With r2SCAN+rVV10, we obtain for initially bare Si(111), with adatoms and rest atoms (2×2), after adsorbing 15.6 Br per nm² (1.53 nm² cell) (remark: a rebuilt layer, which a real surface needn't reach; from a provisional projection) a mean Br-Si ICOHP for added Br bonded to 1 Si of -6.11 eV and a mean Br-Si bond order (ICOBI) for added Br bonded to 1 Si of 0.88.

With HSE06 on r2SCAN geometries, we obtain for a Ga atom (neighbours O at 1.82, 1.84, 1.89 and 1.90 Å; nearest metal Ga at 3.06 Å; 2.35 Å from the defect) at interstitial H (charge +1; as a hydroxyl; nearest metals Ga at 2.4 Å, Ga at 2.5 Å, Ga at 2.7 Å, Ga at 3.1 Å and Ga at 3.4 Å) in a-GaZnO (Ga:Zn = 5:1) (remark: such values missed their lab check; a learned potential made the glass; includes a lasting rearrangement of the glass) a ⁷¹Ga QCC (C_Q) of 17.1 MHz and an asymmetry parameter η of the electric field gradient tensor of 0.81.

Calculations on Hg on Hf's site in monoclinic HfO2 [P21/c] (charge -3, spin 1/2, about C1 symmetry, nucleus: O with 3 Hf at 2.03 to 2.15 Å, 2.55 Å from the atom with the most spin) with HSE06 (remark: this charge is never the stable one) yield an integrated p spin density inside the atomic PAW sphere of 0.023 electrons.

Calculations on an O atom (bonded to 1 In, 1 Ga and 1 Zn; 3.85 Å from the defect) at an O vacancy (charge 0; the missing O was bonded to 4 In; nearest metals In at 1.8 Å, In at 1.9 Å, In at 2.3 Å, In at 2.8 Å and Zn at 3.8 Å) in amorphous phase of In-Ga-Zn-O with 3:1:1 cation stoichiometry with LAK on r2SCAN geometries (remark: such values missed their lab check; a learned potential made the glass; the structure isn't a minimum in HSE06; includes a lasting rearrangement of the glass) yield a ¹⁷O quadrupolar coupling constant C_Q of 5.12 MHz.

With r2SCAN+rVV10, we obtain for the reaction Si-O + CH3OH → Si-OCH3 + H-O of one molecule with one Si-O bond in amorphous HfSiO4 (lowest found in a search over such bonds) (remark: barely checked against measurements; a learned potential made the glass; probably about 0.2 eV too low, to judge by coupled cluster on molecules; the search is unsure in glasses with a metal; the molecule may have easier ways to react; the attacked bond doesn't fully break) a transition-state energy relative to the gas-phase molecule and pristine glass of 0.30 eV.

With rev-vdW-DF2, we obtain for the decomposition of Si2H6* to SiH3SiH2* + H* over silicon-terminated tetragonal MoSi2(112) with preadsorbed chlorine (8.1 atoms/nm²) (1.24 nm² cell) (remark: this method missed its lab check on clean surfaces' barriers; the surface itself rearranges; the layer has a lower arrangement that the search missed; the saddle has no imaginary mode on a rigid slab; the layer rearranges into a higher form than its reference, and a lower one may exist; may include a further rebuilding of the surface) a transition-state energy relative to the adsorbed reactant of 0.75 eV.

Calculations on the band of the symmetric Si-Cl stretch of Cl bonded to Si (mixed with the skeletal bend at Si bonded to Cl, two O and Si; one mode per cell) at the reacting site after the step O-H* + O-Si(SiCl3)Cl2* → (O)2Si(SiCl3)Cl* + HCl (earlier: Si2Cl6 binds at O-H and loses Cl as HCl; SiCl3 = trichlorosilyl) on OH-terminated amorphous InGaZnO4 (6.9 OH nm⁻²) (1.2 nm² cell) with r2SCAN+rVV10 (remark: one small patch, and a learned potential made the glass; the product may have lower forms) yield a d_avg of the bonds involved in the stretching mode of 2.048 Å and a Cartesian IFC between the bonded atoms in the bond direction of 14.9 eV/Å².

Calculations on phosphorus substituting for silicon complexed with carbon substituting for oxygen in low quartz (silica) (in its lowest form at each charge) with DD-r2SCAN (remark: the supercell may bias an open shell's anisotropy; not checked against measurements) yield a sensitivity of the defect formation energy to biaxial tensile strain in the (001) plane, charge state +1, electron chemical potential at the VBM of 10 meV/%, a strain derivative of the defect formation energy for uniaxial stress along [100] (tensile strain positive), charge state +1, EF at the VBM, minimum over defect orientations of -18 meV/% and a maximum strain derivative of the defect formation energy over orientations, uniaxial tension along [100], charge state +1, Fermi level at the VBM of 27 meV/%.

Calculations on the wet-etch step in which aqueous H3PO4 breaks the In-N bond of [In(OH)3-NH2]⁻ (model cluster for InN at high pH) (3 further explicit waters, etchant at 1 mol/L, a path on which the metal first binds the new group) with r2SCAN-D4/SMD//B3LYP-D4 (remark: this method missed its lab check; the metal has fewer neighbors than in many solids, so may react far more easily than its film; the metal may hold too few waters; ωB97M-V's barriers on metals are below measured ones) yield a ΔG‡ at 25 °C (maximum rise in G from the reactants or any prior on- or off-path minimum) of 52.6 kJ/mol.

With RPBE-D3//r2SCAN+rVV10, we obtain for InMe3 adsorbed on 4H-SiC(000-1), with one H on each top C atom (coverage 1.02 per nm², intact) (remark: not checked against measurements) an E_ads (negative for stable adsorption) of -0.57 eV.

With r²SCAN, we obtain for a Si dangling bond (backed by two O and one Si) with Al in place of the Si near the interface of SiO2 on Si0.75Ge0.25(110) strained to Si (1.4 Å into the amorphous SiO2 from interface 1) (remark: one site in one model; shallow levels aren't counted) a charge state with the lowest formation energy at every Fermi level in the Si0.75Ge0.25 gap of 0.00 e.

Calculations on the etch step *NH2 + *NH → *N + NH3(g) (NH3 forming from NH2 and a neighbouring NH; once the site has reacted with 3 HBr) on bare GaN(10-10) (0.99 nm² cell) with RPBE//r2SCAN+rVV10 (remark: not checked against measurements; other bonds change too; the initial surface may have a lower form) yield a reaction energy (to the separated products, at the best site found) of 2.70 eV.

Calculations on the reaction AlH(CH3)2* → Al(CH3)2* + H* on Al-terminated γ-TiAl(110) precovered with 3.7 CH3CH(CH3)O per nm² (1.37 nm² cell) with RPBE//rev-vdW-DF2 (remark: this method puts whole depositions too far uphill; an adsorbed state may be short-lived; the layer rearranges into a higher form than its reference, and a lower one may exist; the search may have missed a lower arrangement of the layer) yield a surface reaction energy ΔE, each adsorbate in its own cell of -0.73 eV.

Calculations on one impact of a neutral 35 eV Ar atom on bare Si0.5Ge0.5(100)-p(2×2) with asymmetric dimers (incident along the normal, aimed at a point 0.1 Å from the highest Si atom, on a line that passes 0.10 Å from Si 0.9 Å below the top and 1.97 Å from Ge 3.1 Å below the top, slab at 0 K, depths below the host's highest atom, negative above it) with r2SCAN molecular dynamics (remark: one trajectory, not a mean) yield a kinetic energy carried by the projectile 38.6 fs into the trajectory of 1.40 eV, a kinetic energy carried by the projectile 62.6 fs into the trajectory of 1.29 eV, a kinetic energy carried by the projectile 111.4 fs into the trajectory of 1.72 eV, a kinetic energy carried by the projectile 156.4 fs into the trajectory of 1.57 eV, a kinetic energy carried by the projectile 204.4 fs into the trajectory of 1.67 eV and a kinetic energy carried by the projectile 246.4 fs into the trajectory of 1.75 eV.

With a mean-field microkinetic model on RPBE//rev-vdW-DF2 (worse than guessing on published processes), we obtain for thermal ALD of Co on Co(0001) from Co(acac)2, then (CH3)2NNH2 (doses: 10 Pa for 2 s then 100 Pa for 10 s, with 5 s purges, acac: acetylacetonate) (remark: this model missed its lab check; the model has no sink for the precursor's carbon, so any that stays limits growth; saturation is unsure, as dense layers rebuild the surface; no growth of Co; that may be false, as this functional puts deposition too far uphill) a net per-cycle Co growth at 100 °C of 0.00 atoms/nm², a net per-cycle Co growth at 200 °C of 0.00 atoms/nm², a net per-cycle Co growth at 300 °C of 0.00 atoms/nm² and a net per-cycle Co growth at 400 °C of 0.00 atoms/nm².

With rev-vdW-DF2, we obtain for the band of the bend of CH bonded to two C and Ru (mixed with the C-C stretch of CH bonded to two C and Ru; the highest in wavenumber of 5 such; one mode per cell) at the reacting site after the step Ru(EtCp)2 → C14H17Ru* + H* (Ru(EtCp)2 dissociates at a C-H bond of an ethyl's CH3) on bare Ir(111) (1.0 nm² cell) (remark: not checked against measurements; the product may have lower forms) an absolute IR intensity A per cell (E-field perpendicular to the surface) of 0.0 km/mol.